| crystal | system | method | remark | result |
|---|---|---|---|---|
| ion-pair production in the gas phase (e + B(SiH3)2 → B(SiH3)⁺ + SiH3⁻ + e) | - | B2GP-PLYP-D3(BJ)//ωB97X-D3(BJ) | not checked against measurements | thermochemical threshold energy at 0 K 10.19 eV |
| reaction Mo((CH3)3CN)2(N(CH3)2)2* → Mo((CH3)3CN)2(N(CH3)2)* + N(CH3)2* on Mo(110) | - | optB88-vdW//rev-vdW-DF2 | this method puts whole depositions too far uphill | reaction energy (each species adsorbed separately) -0.97 eV |
| reaction Ru(tmm)(CO)3* → Ru(CH2C(CH)CH2)(CO)3* + H* on Ru(0001) precovered with 5.0 O per nm² | 1.59 nm² cell, tmm: trimethylenemethane | harmonic transition-state theory on RPBE//rev-vdW-DF2 | may be too fast, as any rise to the separated fragments isn't counted | log10 of the forward rate constant in s⁻¹ (200 °C) 10.4; log10 of the forward rate constant in s⁻¹ (300 °C) 10.9; log10 of the forward rate constant in s⁻¹ (400 °C) 11.2; log10 of the reaction probability per collision from the gas (300 °C, if the layer doesn't block it) -7.1 |
| atomic F adsorbed on Ir(211) precovered with 5.5 H per nm² | 1.09 nm² cell | r2SCAN+rVV10//rev-vdW-DF2 | the same calculation in rev-vdW-DF2 missed its lab check on clean surfaces | adsorption energy (negative if bound) -3.62 eV; change in adsorption energy from the clean surface (positive if weaker) 0.57 eV |
| reaction Al(dmap)Cl* → Al(dmap)* + Cl* on Al/Ni-terminated NiAl(110) | dmap: 1-dimethylamino-2-propoxide | harmonic transition-state theory on rev-vdW-DF2 | this method missed its lab check on barriers | log10 of the forward rate constant in s⁻¹ (200 °C) 4.4; log10 of the forward rate constant in s⁻¹ (300 °C) 6.2; log10 of the forward rate constant in s⁻¹ (400 °C) 7.4 |
| amorphous In-Ga-Zn oxide (In:Ga:Zn = 1:1:2) | Zn atom (bonded to 4 O; 3.20 Å from the defect) at interstitial H (charge -1; as H on metal; nearest metals Zn at 1.8 Å, In at 1.9 Å, Zn at 2.9 Å, Ga at 3.0 Å and Zn at 3.2 Å) | r²SCAN | such values missed their lab check; a learned potential made the glass; usually not the lowest form at this charge; the sign means little, as η is near 1 | quadrupole coupling C_Q of ⁶⁷Zn -22.4 MHz; field-gradient asymmetry η 0.94 |
| a-InGaZnO4 at a low density of 5.24 g/cm³ | 13 O atoms (those within 4 Å of the defect) at an O vacancy (charge +2; the missing O was bonded to 2 In and 1 Zn; nearest metals In at 2.0 Å, In at 2.1 Å, Zn at 2.3 Å, Ga at 3.1 Å and Zn at 3.2 Å) | r²SCAN | not checked against measurements; a learned potential made the glass; includes a lasting rearrangement of the glass; without the cell's charged background, about 0.2 eV higher per unit of positive charge | mean initial-state O 1s binding-energy shift (relative to the same atoms without the defect) 0.40 eV |
| bare C54-TiSi2(001) | C atom (bonded to 3 H and C; 2.9 Å above the adsorbate-free surface's top heavy atom) of intact adsorbed acetone, coverage 0.64 per nm² | r2SCAN ΔSCF on r2SCAN+rVV10 geometries | its lab check passed, but had no case like this; the thin slab distorts; the surface is metastable, as it has a lower form | core-level C 1s binding energy (from the Fermi level, calibrated to one measured line) 285.07 eV |
| gas-phase dissociative electron attachment e⁻ + SiMe3(OtBu) → SiMe2(OtBu)⁻ + CH3 | - | PBE0-D3(BJ)//ωB97X-D3(BJ) | not checked against measurements | thermochemical threshold energy at 0 K 2.95 eV |
| Si(OEt)4 adsorbed on bare anatase TiO2(101) | molecular adsorption, coverage 0.52 nm⁻² | r2SCAN+rVV10 | at best metastable, as a reacted form is lower in r2SCAN+rVV10 | deformation energy of the surface 0.38 eV; deformation energy of the adsorbate 0.42 eV; interaction energy of the deformed adsorbate and surface -2.55 eV; nonlocal dispersion term of the adsorption energy -0.75 eV |
| clean W(110) surface | reaction [C2H6N]* + AlMe2(OiPr) → Me* + [C2H6N]AlMe(OiPr) (AlMe2(OiPr) = isopropoxodimethylaluminium) at a full inhibitor layer of bis(dimethylamino)dimethylsilane (bound by SiMe2(NMe2)2 → SiC4H12N* + C2H6N*; 1.3 per nm²), 1.48 nm² of surface per supercell | optB88-vdW//r2SCAN+rVV10 | not checked against measurements; the top may be a constrained point on the way into the layer | transition-state energy (relative to the separated reactants) 0.60 eV |
| P6_3mc ZnO | (0001) film strained biaxially by +3%, single-domain switching through the nonpolar layered hexagonal structure | r²SCAN | not checked against measurements | switching barrier 114.9 meV per formula unit |